First-principles data

r²SCAN+rVV10 run on Cs2PdBi2 (space group Cmcm) finished: net magnetization = 0.00 μB per atom
optB86b-vdW run on triclinic Tl3In2F7 (space group P1, no. 1) finished: net magnetization = 0.00 μB per atom